Calculated properties

* unsaturated Ga bond with As_2O back-bonds near the interface of Al2O3 on cation-terminated In0.5Ga0.5As(001), 0.5 Å into the In0.5Ga0.5As from interface 1, the upper cation-terminated (001) face of In0.5Ga0.5As against Al2O3, total charge 0, reaction: Ga-H + H2O → Ga-OH + H2: r²SCAN (remark: one path at one site in one model; the products have a lower arrangement; not checked against measurements) energy of the final state with respect to the neutral passivated site alone and a free H2O molecule -0.39 eV